Crystal & Symmetry & System & Functional & N(E) within ~0.4 eV of E$_F$ [states/eV per atom] \\
\hline
B13C2 & R-3m & In substituting for B (next to 2 C), 1 in 26 & HSE & 0.080 \\